DFT results

Ag<sub>3</sub>Al<sub>4</sub> (space group R3m) was studied in r2SCAN, where its lattice constant a equals 2.920 angstrom and its cell parameter along the c axis equals 46.76 angstrom.

a (0 1 0)-oriented Mg<sub>8</sub>Au<sub>3</sub>Sn<sub>2</sub> surface (space group Cmmm) (6.8 Å film) was studied in r2SCAN, where its work function equals 4.48 eV.